Computed values

Task: estimate the r2SCAN on HSE06 geometries result for the $\mathrm{Y_{Zr}}$–$\mathrm{H_{i}}$ pair in hafnium zirconate [Pc] (polar orthorhombic phase, Hf and Zr in alternate (001) planes, charge -1, spin 1/2, about C1 symmetry, nucleus: O with 2 Hf at 2.13 to 2.28 Å and 2 Zr at 2.14 to 2.21 Å, 2.21 Å from the atom with the most spin) (remark: this charge is never the stable one; the sign means little, as η is near 1).
Answer: C$_{Q}$(¹⁷O) 1.20 MHz

Task: estimate the PBEsol (partly with r2SCAN force constants) + T-matrix result for oxygen vacancies in bromellite (beryllium monoxide) (net charge +2 e) (remark: not checked against measurements; the defect's scattering is probably a little low; a charged defect's resonance can depend on the cell's size; a lower structure may have been missed; this charge state may not be the stable one).
Answer: lowest resonance frequency in phonon scattering from the phase shifts, including broad resonances 6.8 THz

Task: estimate the RPBE on rescaled rev-vdW-DF2 geometries result for F in-diffusion at Si-terminated PtSi(011) (b < a < c setting, least strongly bound atom of a 10.1 nm⁻² F adlayer (8/cell), the rest staying adsorbed, lowest-energy surface site → lowest-energy site ≤ 2.37 Å deep) (remark: not checked against measurements; the layer reconstructs the surface, and other reconstructions may be lower; metastable, as a structure with a displaced host atom lies lower; the saddle leads to a state with a displaced host atom; the saddle leads to a state with another adatom moved).
Answer: overall ΔE‡ (no ZPE correction) 3.27 eV

Task: estimate the r2SCAN ΔSCF on HSE06 geometries result for an O atom (bonded to 3 Zn at 1.97 to 2.00 Å and 1 In at 2.27 Å; 4.6 Å from the defect's centre; 3.3 Å into the amorphous InGaZn4O7 from the interface) at an O vacancy with added N (charge +1; 0.2 Å into the amorphous HfO2 from the interface) in a stack of a-HfO$_{2}$ on a-InGaZn$_{4}$O$_{7}$ (remark: atoms' shifts narrowly missed their lab check; one small model of the interface).
Answer: O 1s BE shift (reference: mean peak position inside the amorphous InGaZn$_{4}$O$_{7}$, defect absent) -0.13 eV

Task: estimate the B3LYP-D4/C-PCM result for the first intermediate in the aqueous cleavage of the Si-O bond of Si(OH)3-OC2H5 (a cluster model of deposited SiO2) by HF (3 further explicit waters, etchant at 1 mol/L, associative path; at this point: adduct).
Answer: Si–O_LG distance (LG: leaving group) 1.734 Å, new-bond length d(Si–F) 1.758 Å and ∠(new ligand–central atom–leaving group) 177 °

Task: estimate the PBEsol ΔSCF on HSE06 geometries result for a Si atom (bonded to 1 H at 1.62 Å, 2 Si at 2.33 to 2.34 Å and 2 Ge at 2.37 to 2.58 Å; bonded to the added H; 8.9 Å into the Si0.5Ge0.5 from the interface) at interstitial H (charge -1; 7.9 Å into the Si0.5Ge0.5 from the interface) in a stack of SiO2 on Si0.5Ge0.5(001) strained to Si (remark: atoms' shifts narrowly missed their lab check; one small model of the interface; the alloy is an ordered stand-in; the frozen core made Si's shifts 12% too large in test molecules).
Answer: Si 2p chemical shift relative to the same atom in the absence of the defect -0.42 eV, initial-state component of the Si 2p CLS vs. the same atom in the defect-free cell -0.47 eV and final-state component of the Si 2p CLS vs. the same atom in the defect-free cell 0.05 eV

Task: estimate the harmonic transition-state theory on RPBE//rev-vdW-DF2 result for the reaction Ir(MeCp)(cod)* → Ir(cod)* + (MeCp)* on Ir(211) precovered with 7.7 NH per nm² (1.82 nm² cell, cod: 1,5-cyclooctadiene) (remark: any barrier to entering the layer is left out; may be too fast, as any rise to the separated fragments isn't counted).
Answer: log10(s$_{r}$) at 300 °C, with s$_{r}$ the reactive sticking coefficient without blocking by the layer -44.0

Task: estimate the r2SCAN+rVV10 result for tantalum- and lithium-doped TiO$_{2}$ anatase (3 Ta and 1 Li in place of titanium in 16 formula units) (lowest-energy config. found, stress = 0, s.g. Pmm2) (remark: not checked against measurements).
Answer: average bond length at the Ti sites 1.947 Å, effective number of nearest neighbors around Ti 5.9, average bond length at the Ta sites 1.961 Å, effective number of nearest neighbors around Ta 5.8, average bond length at the Li sites 2.037 Å and effective number of nearest neighbors around Li 5.6

Q: What does a mean-field microkinetic model on rev-vdW-DF2 (worse than guessing on published processes) give for thermal ALD W on W(110), pulse sequence W(CH$_{3}$)$_{6}$ → O$_{3}$ → H$_{2}$ (doses: 10 Pa for 2 s then 100 Pa for 10 s then 100 Pa for 10 s, with 5 s purges) (remark: this model missed its lab check; the model has no sink for the precursor's carbon, so any that stays limits growth; no sign that the precursor is stable; saturation is unsure, as dense layers rebuild the surface; rests on which adsorbates are assumed to crowd each other; the precursor may go on decomposing, so the real window may end far lower; the film may be impure)?
A: The upper bound of the ALD temperature window, 50–400 °C scan is 400 °C.

Task: estimate the r2SCAN result for the point defect $\mathrm{Au_{i}}$ in inverse spinel dizinc stannate [P4$_{1}$22].
Answer: d$_{NN}$(Au–O) at q = +1 1.94 Å

Task: estimate the r2SCAN with semicore states result for an O atom (bonded to 3 Ga at 1.83 to 1.90 Å) in amorphous ternary oxide containing indium and gallium in a mole ratio of 1 to 5 (undefected host, quenched structure no. 4) (remark: such values missed their lab check; a learned potential made the glass).
Answer: C_Q(¹⁷O) 5.92 MHz

Q: What does r2SCAN give for near-interfacial oxygen vacancy in the HfO$_{2}$/Ge(001) system (0.2 Å into the amorphous HfO2 from interface 2, the lower (001) face of Ge against HfO2, at a site bonded to 2 Ge + 1 Hf) (remark: one site in one model; one charge is only metastable; includes a wider rearrangement of the stack; the same calculation in HSE06 missed its lab check)?
A: The trap energy E$_{T}$ − E$_{V}$ for the 0/-1 transition, referenced to the Ge valence band is 1.21 eV and the trap energy E$_{T}$ − E$_{V}$ for the 0/-2 transition, referenced to the Ge valence band is 0.93 eV.

Task: estimate the r2SCAN+rVV10 result for the Ta(110)/w-ZnO(0001)/Ta(110) capacitor in short circuit (thickness 8 cation planes, bcc Ta lattice-matched to the film, single-domain) (remark: not checked against measurements).
Answer: bulk value of the average out-of-plane cation–anion polar shift 0.63 Å

When NiSi2 (Fm-3m) is measured, the formation enthalpy is -94.2 kJ/mol (298 K).
Task: estimate the RPBE on r2SCAN geometries result for nickel disilicide [Fm$\bar{3}$m].
Answer: enthalpy of formation -0.3 eV/atom

Task: estimate the PBEsol result for polar o-HfO$_{2}$ co-doped with cation-site Al (3.12%) and anion-site H (1.56%) (stress-free, one Hf$_{31}$AlO$_{63}$H SQS, homogeneous ferroelectric reversal along the tetragonal-mediated path) (remark: not checked against measurements; the tetragonal structure is distorted).
Answer: polarisation switching barrier 74.8 meV per formula unit, energy of the switched state referenced to the as-built state, dopants staying on the same sites 14.6 meV per formula unit and spontaneous polarization P$_{s}$ (half the switched charge along c) 52.4 μC/cm²

Task: estimate the r2SCAN result for the point defect $\mathrm{Na_{In}}$ in zinc-blende indium monophosphide [F$\bar{4}$3m] (net charge -2 e) (remark: such values missed their lab check, which had only other elements; one k-point can split like atoms by about 0.3 eV).
Answer: initial-state chemical shift of the P 2p binding energy with respect to the defect-free host, averaged over 4 atoms located 2.6 Å from the center of the defect -1.25 eV, initial-state chemical shift of the In 3d binding energy with respect to the defect-free host, averaged over 2 atoms located 4.1 Å from the center of the defect -0.59 eV and initial-state chemical shift of the In 3d binding energy with respect to the defect-free host, averaged over 9 atoms located 4.2 Å from the center of the defect -0.59 eV

Q: What does HSE06 give for the point defect $\mathrm{Tc_{Ti}}$ in rutile titanium(IV) oxide [P4$_{2}$/mnm] (charge +1, spin 1, about C2 symmetry, nucleus: Ti with 6 O at 1.93 to 1.99 Å, 3.58 Å from the atom with the most spin, mean of 2 alike) (remark: hardly checked against measurements for such a metal)?
A: The smallest-magnitude principal value of the ⁴⁷Ti hyperfine tensor is -0.82 MHz, the intermediate-magnitude principal value of the ⁴⁷Ti hyperfine tensor is -0.96 MHz, the ⁴⁷Ti hyperfine matrix eigenvalue with the largest absolute value is -1.54 MHz and the core contribution to A$_{iso}$(⁴⁷Ti) is 0.32 MHz.

Q: What does r2SCAN on HSE06 geometries give for the point defect $\mathrm{Sc_{Hf}}$ in o-hafnium(IV) oxide [Pca2$_{1}$] (charge +1, spin 1, about C1 symmetry, nucleus: O with 1 Sc at 2.15 Å and 2 Hf at 2.23 to 2.25 Å, with the most spin, mean of 2 alike) (remark: a lower, rearranged state exists; the electron may be partly the host's own; in a test radical the isotropic part was over 25% off the all-electron value)?
A: The isotropic hyperfine interaction with the oxygen-17 nucleus is -43.6 MHz and the axial component of the ¹⁷O hyperfine tensor, (A∥ − A$_{iso}$)/2 is -53.6 MHz.

Q: What does RPBE on r2SCAN+rVV10 geometries give for a shorted capacitor of polar (Pca21) Hf0.5Zr0.5O2 (111) between Ir(111) electrodes (6 cation planes thick, ordered alloy, fcc Ir strained to fit the film, abrupt single-domain model, polarization counted from cubic fluorite, with 1/2 O removed and 1/2 N added for each outermost cation at its top interface) (remark: not checked against measurements)?
A: The change in mean electron barrier of both interfaces on polarization reversal (P$_{up}$ − P$_{down}$) is -0.20 eV and the areal energy difference ΔE/A (polarised up minus polarised down) is 0.04 J/m^2.

Q: What does r2SCAN give for a pair of hydrogen and oxygen interstitials in molybdenum [Im$\bar{3}$m] (108-site supercell, H–O distance 2.54 Å, no shared host neighbors, H coordinated by 4 Mo and O by 4 Mo) (remark: not checked against measurements)?
A: The binding energy (positive for attraction) is 0.148 eV.

Q: What does r2SCAN give for a Ga atom (bonded to 5 O; 3.69 Å from the defect) at an O vacancy holding one H (charge +1; as H on metal; the missing O was bonded to 3 Ga; nearest metals Ga at 1.7 Å, Ga at 2.0 Å, Ga at 2.3 Å, Ga at 3.3 Å and In at 3.5 Å) in amorphous In-Ga oxide (In:Ga = 1:1) (remark: not checked against measurements; a learned potential made the glass; without the cell's charged background, about 0.2 eV higher per unit of positive charge; with the core hole its sign may differ)?
A: The initial-state Ga 1s core-level shift (CLS) from the mean Ga binding energy in the defect-free film is -0.07 eV and the initial-state Ga 1s core-level binding energy shift relative to the same atom in the defect-free structure is 0.17 eV.

Task: estimate the r2SCAN with a full core hole result for an O atom (neighbours Ga at 1.80 Å (which has 4 O), Ga at 1.89 Å (4 O), Zn at 1.98 Å (4 O)) in amorphous ternary oxide containing gallium and zinc in a mole ratio of 1 to 2 (quenched sample no. 3, free of defects, convolved with a 1 eV broadening function, energies calibrated on the observed peak of ZnO) (remark: such values missed their lab check; a learned potential made the glass).
Answer: X-ray absorption onset E$_{onset}$ at the O K edge (0.25 Mb criterion) 532.48 eV, intensity-weighted mean energy of the O K-edge absorption (528–548 eV) 538.89 eV, energy of the 1st of 2 peaks in the oxygen K-edge X-ray absorption spectrum 537.3 eV and O K-edge NEXAFS peak energy (2nd peak out of 2) 546.2 eV

Task: estimate the harmonic transition-state theory on RPBE//rev-vdW-DF2 result for SiCl$_{4}$* dissociation into SiCl$_{3}$* and Cl* on the Si-terminated (112) surface of tetragonal MoSi$_{2}$ with 14.5 preadsorbed F atoms per nm² (1.24 nm² surface supercell) (remark: the surface itself rearranges; the layer has a lower arrangement that the search missed; the saddle has no imaginary mode on a rigid slab; may include a further rebuilding of the surface; the saddle is mainly another motion than the bond's breaking; may be too fast, as any rise to the separated fragments isn't counted; the reactant is unbound in this method, so this means little).
Answer: log10(k$_{f}$/s⁻¹) at 200 °C -30.8, log10(k$_{f}$/s⁻¹) at 300 °C -23.4 and log10(k$_{f}$/s⁻¹) at 400 °C -18.3

Task: estimate the ωB97X-D3(BJ) result for the product complex of the gas-phase protolysis Rh(C2H4)2(acac) + HI → Rh(C2H4)2I + Hacac (singlet; Hacac: acetylacetone (enol), acac: acetylacetonate).
Answer: separation of the hydrogen and oxygen atoms between which the reaction forms a bond 0.99 Å and Mayer bond order of the H–O bond formed in the reaction 0.90

Q: What does r2SCAN on HSE06 geometries give for the $\mathrm{Ga_{Al}}$–$\mathrm{Ga_{Al}}$ pair in α-aluminum(III) oxide (charge -1, spin 1/2, about C1 symmetry, nucleus: Ga with 6 O at 1.86 to 2.12 Å, part of the defect, 2.85 Å from the atom with the most spin) (remark: this charge is never the stable one)?
A: The C$_{Q}$(⁶⁹Ga) is 9.69 MHz and the local spin population from Voronoi analysis is 0.002 electrons.

Task: estimate the PBEsol on HSE06 geometries result for Ga on Zr's site next to Ta on Zr's site in monoclinic ZrO2 [P21/c] (charge -1, spin 1/2, about C1 symmetry, nucleus: Zr with 7 O at 2.04 to 2.28 Å, 3.42 Å from the atom with the most spin) (remark: hardly checked against measurements for such a metal; the isotropic part lacks core polarization).
Answer: ⁹¹Zr dipolar hyperfine term T (A∥ = a$_{iso}$ + 2T) 0.61 MHz

Q: What does r2SCAN+rVV10 give for a single W adatom on the Cu(100) surface whose outermost layer is one-quarter Ag (remark: the adatom is metastable, as it's lower once it enters or rearranges the surface; the added element's arrangement is assumed)?
A: The adatom–Cu bond length (shortest) at the most stable site is 2.46 Å, the vertical distance above the outermost atom of the clean surface, at the minimum-energy site is 1.55 Å, the Bader charge at the preferred adsorption site is 0.26 e and the unsigned Hirshfeld spin moment of the adatom in its ground-state adsorption site is 3.57 Bohr magnetons.

Task: estimate the LAK ΔSCF on r2SCAN geometries result for an In atom (with a share of the trapped electrons; neighbours O at 2.09, 2.18, 2.19 and 2.43 Å; nearest metal Zn at 2.64 Å; 1.78 Å from the defect) at an O vacancy with one H 3.6 Å away (charge -1; as H on metal; the missing O was bonded to 2 In, 1 Ga and 1 Zn; the metals nearest to the vacant site are Zn at 1.8 Å, In at 1.8 Å, Zn at 2.5 Å, In at 2.7 Å and In at 3.5 Å) in amorphous In-Ga-Zn-O (In:Ga:Zn = 4:1:1) (remark: not checked against measurements; a learned potential made the glass; it may ionize in a larger cell; metals trap two of the electrons, and in HSE06 such forms are almost never as stable as charge +1; without the cell's charged background, about 0.2 eV higher per unit of positive charge).
Answer: indium 3d core-level binding energy minus its mean value in the film without defects -0.53 eV

Q: What does LDA give for zinc blende ZnO with Li on 4.17% of the cation sites and Sc on 4.17% of the cation sites (stress-free, one quasi-random Zn44Li2Sc2O48 cell) (remark: not checked against measurements)?
A: The ΔE relative to wurtzite is 23.1 meV per formula unit.

Q: What does r2SCAN give for an In atom (with a share of the trapped electrons; neighbours O at 2.16, 2.17 and 2.22 Å; nearest metal In at 3.04 Å; 2.89 Å from the defect) at interstitial H (charge -1; as a hydroxyl; nearest metals Ga at 2.4 Å, Zn at 2.5 Å, In at 2.6 Å, In at 2.8 Å and In at 2.9 Å) in amorphous In-Ga-Zn-O (In:Ga:Zn = 3:1:1) (remark: a learned potential made the glass; it may ionize in a larger cell; metals trap two of the electrons, and in HSE06 such forms are almost never as stable as charge +1; includes a lasting rearrangement of the glass)?
A: The sphere-projected s population difference for the same atom (defective minus defect-free) is 0.28.

Task: estimate the r2SCAN+rVV10 result for the reaction O-H* + YCp3 → O-Y(C5H5)2* + CpH (first ligand exchange) on OH-covered bixbyite Y$_{2}$O$_{3}$(111), bridging OH site density 3.1 per nm² (surface cell area 1.94 nm²) (remark: this method missed its lab check on barriers; a higher saddle may lie on the way).
Answer: energy barrier measured from the adsorbed state 0.80 eV, apparent activation energy (TS relative to the separated reactants) -0.80 eV, ΔE‡_rev (adsorbed products) 0.38 eV and maximum uphill energy along the full pathway through desorption, from any state to any later one 0.88 eV

Q: What does transition-state theory on HSE06-D3(BJ)//r2SCAN+rVV10 give for the reaction Ga-O-H* + GaMe3 → Ga-O-GaMe2* + CH4 (next cycle's ligand exchange; following O-H* + GaMe3 → O-GaMe2* + CH4 and then O-GaMe2* + H2O → O-GaMe(OH)* + CH4 and then O-GaMe(OH)* + H2O → O-Ga(OH)2* + CH4; the grafted Ga is bonded to one O and one OH of the surface) on α-cristobalite SiO2(101) with 4.9 single silanols per nm² (1.63 nm² cell) (remark: r2SCAN+rVV10 missed its lab check on barriers; a higher saddle may lie on the way; a lower path may exist; the starting surface has a lower form)?
A: The log10(k/s⁻¹) from the adsorbed state at 300 °C is 4.9 and the log10(k/s⁻¹) from the adsorbed state at 400 °C is 6.2.